GGA-PBEsol gives a WMn2Al(110) slab (Fm-3m, no. 225) (8.3-Å-thick slab) a mean nearest-neighbour (NN) spacing of 2.488 Å, a separation of the film's two opposite outermost atomic planes of 6.583 Å and a minimum interatomic distance of 2.453 Å.
GGA-PBEsol predicts that a SrPdMnGe2(100) slab (I-4m2, no. 119) (4.3-Å-thick slab) has a mean nearest-neighbour (NN) spacing of 2.590 Å, a separation of the film's two opposite outermost atomic planes of 3.057 Å and a minimum interatomic distance of 2.451 Å.
r²SCAN predicts that a Zr4CuAs(101) slab (P4/mcc, no. 124) (6.2-Å-thick slab) has a mean nearest-neighbour (NN) spacing of 2.710 Å, a separation of the film's two opposite outermost atomic planes of 4.832 Å and a minimum interatomic distance of 2.623 Å.
r²SCAN predicts that a CaNi2Ga(10-10) slab (P63/mmc, no. 194) (3.5-Å-thick slab) has a mean nearest-neighbour (NN) spacing of 2.429 Å, a separation of the film's two opposite outermost atomic planes of 3.115 Å and a minimum interatomic distance of 2.391 Å.
r²SCAN gives an YScAs(100) slab (P4/nmm, no. 129) (4.1-Å-thick slab) a mean nearest-neighbour (NN) spacing of 2.828 Å, a separation of the film's two opposite outermost atomic planes of 2.313 Å and a minimum interatomic distance of 2.824 Å.
r²SCAN predicts that a RbAuCdS2(001) slab (Pcca, no. 54) (13.9-Å-thick slab) has a mean nearest-neighbour (NN) spacing of 2.535 Å, a separation of the film's two opposite outermost atomic planes of 14.34 Å and a minimum interatomic distance of 2.309 Å.
GGA-PBEsol predicts that a KNaSmTaO5(100) slab (P4/nmm, no. 129) (5.7-Å-thick slab) has a mean nearest-neighbour (NN) spacing of 2.075 Å, a separation of the film's two opposite outermost atomic planes of 4.590 Å and a minimum interatomic distance of 1.837 Å.
r²SCAN gives a CrRhAs(10-10) slab (P-62m, no. 189) (16.6-Å-thick slab) (remark: not the ground state) a mean nearest-neighbour (NN) spacing of 2.505 Å, a separation of the film's two opposite outermost atomic planes of 15.38 Å and a minimum interatomic distance of 2.427 Å.